DFT results

compound & space group & case & theory & remark & net μ_spin per cell [μ_B] & largest on-site spin moment [μ_B] \\
\hline
HCrO₂ & Cc & neutral interstitial O, supercell size: 32 atoms & LDA & - & 0.000 & 2.698 \\
MnTiF6 & Fm-3m & neutral Mn vacancy, 32-atom cell & LDA & - & 13 & 4.116 \\
ordered Sc₂Hf₀.₅Ti₀.₅O₅ & Cm & neutral Sc monovacancy (site 3 of 4), supercell size: 48 atoms & r2SCAN+D3(BJ) & - & 3 & 0.749 \\
delafossite CuInO2 & R-3m & Ca substituting for In, 1 in 7 & optB86b-vdW & doubtful & 0.000 & 0.000 \\
stannite-type Cu₂CdSnTe₄ & - & substitutional Mn on the Cu site, Mn doping level: 6.25% & r²SCAN & doubtful: the moment doesn't fit the electron count, so bands are partly filled on this k-mesh & 4.75 & 4.441 \\
In₃Al₄As₅Sb₂ & Cm & substitutional Pb on the In site (site 2 of 3), 1 out of 9 & LDA & doubtful & 0.000 & 0.000 \\
Li3ScB2O6 & P21/c & Zn substituting for B, 1 in 8 & r2SCAN+D3(BJ) & - & 1 & 0.344 \\
Sr₂MnAsO₆ & I4/m & neutral O monovacancy (site 1 of 2), supercell size: 40 atoms & PBEsol & - & 18 & 3.666 \\
Mo2Se3Te & R3m & neutral Mo vacancy (next to 6 Se), 24-atom cell & vdW-DF-cx & doubtful: the moment doesn't fit the electron count, so bands are partly filled on this k-mesh & 1.5 & 0.237 \\
BaSc2O4 & I41/amd & Pb substituting for Sc, 1 in 8 & HSE06 & doubtful & 0.000 & 0.000 \\
CuCNS & P6₃mc & substitutional Fe on the Cu site, 1 out of 8 & r²SCAN & - & 2.999 & 2.687 \\
Mn3Al9Si & P63/mmc & Ag substituting for Mn, 1 in 6 & r2SCAN+rVV10 & doubtful: the moment doesn't fit the electron count, so bands are partly filled on this k-mesh & 8.541 & 2.106 \\
In2GaAl3N6 & Pm & Si substituting for N (site 2 of 6), 8.33% Si & HSE06 & doubtful & 0.000 & 0.000 \\
BaSrPBr & R3m & neutral Sr vacancy, 28-atom cell & MS0 & - & 1.999 & 0.236 \\
In3Al3N5P & Cm & Ge substituting for Al (site 2 of 3), 1 in 9 & HSE06 & doubtful: the k-mesh, or the interpolation on it, may be too coarse & 0.000 & 0.000 \\
BaBr₂F₈ & I-4 & substitutional S on the F site (site 2 of 4), 1 out of 32 & r²SCAN & - & 1 & 0.491 \\